Simulation summary

Crystal  Space group  Method  Result
Na2BSO4F3  P-1, triclinic  DFT-r2SCAN  distance between the nearest boron and fluorine atoms 1.38 angstrom; distance between the nearest sulfur and oxygen atoms 1.45 angstrom; distance between the nearest boron and oxygen atoms 1.48 angstrom; distance between the nearest sodium and fluorine atoms 2.29 angstrom; distance between the nearest sodium and oxygen atoms 2.32 angstrom
BaLaAuS3  Pnma  r2SCAN+rVV10  distance between the nearest gold and sulfur atoms 2.49 angstrom; distance between the nearest lanthanum and sulfur atoms 2.88 angstrom; distance between the nearest barium and sulfur atoms 3.12 angstrom
Mo12NiAl3  Pmmm  DFT-r2SCAN  distance between nearest molybdenum atoms 2.45 angstrom; distance between the nearest molybdenum and nickel atoms 2.73 angstrom; distance between the nearest molybdenum and aluminum atoms 2.75 angstrom
ZnAl2S4 (zinc aluminum sulfide)  I-4, tetragonal  DFT-r2SCAN  distance between the nearest aluminum and sulfur atoms 2.26 angstrom; distance between the nearest zinc and sulfur atoms 2.35 angstrom
NaTlBeCl4  P21/m  r2SCAN+rVV10  distance between the nearest beryllium and chlorine atoms 2.01 angstrom; distance between the nearest sodium and chlorine atoms 2.74 angstrom; distance between the nearest thallium and chlorine atoms 3.12 angstrom
AuBa6P3  P2_1/m, monoclinic  r2SCAN+rVV10  distance between the nearest barium and phosphorus atoms 3.14 angstrom; distance between the nearest barium and gold atoms 3.37 angstrom
Sn23Ru6Y7  P-3m1, trigonal  DFT-r2SCAN  distance between the nearest ruthenium and tin atoms 2.65 angstrom; distance between nearest tin atoms 2.98 angstrom; distance between the nearest yttrium and tin atoms 3.11 angstrom
Sr6Pd3Au  P21/m  DFT-r2SCAN  distance between nearest palladium atoms 2.83 angstrom; distance between the nearest palladium and gold atoms 2.91 angstrom; distance between the nearest strontium and palladium atoms 3.00 angstrom
Pt2CaSi  Pnma, orthorhombic  DFT-r2SCAN  distance between the nearest platinum and silicon atoms 2.46 angstrom; distance between the nearest calcium and platinum atoms 2.93 angstrom
Na3O3N  I4cm, tetragonal  DFT-r2SCAN  distance between the nearest nitrogen and oxygen atoms 1.26 angstrom; distance between the nearest sodium and oxygen atoms 2.25 angstrom
RhCoTiSc  P4mm, tetragonal  DFT-r2SCAN  distance between the nearest titanium and cobalt atoms 2.58 angstrom; distance between the nearest titanium and rhodium atoms 2.67 angstrom; distance between the nearest scandium and cobalt atoms 2.76 angstrom
Pt8W2V  C2/m, monoclinic  DFT-r2SCAN  distance between nearest platinum atoms 2.70 angstrom; distance between the nearest tungsten and platinum atoms 2.71 angstrom; distance between the nearest vanadium and platinum atoms 2.75 angstrom